Simulation summary

When rutile VO2 (biaxially strained by +1% in the (001) plane) is calculated with SCAN (remark: doubtful), the density of states N(E) averaged over approximately EF ± 0.2 eV is 0.829 states/eV per atom.